{"formula": "rock-salt BaO", "sg": "Fm-3m", "case": "gap: HSE06, wavelength: 589, thickness: 500", "experiment": "refractive index 1.98 (at 589.3 nm, 293 K)", "xc": "r²SCAN+rVV10 with independent particles and HSE06's gap, at long wavelengths", "long-wave refractive index by independent particles": 1.93, "long-wave birefringence by independent particles": 0.000}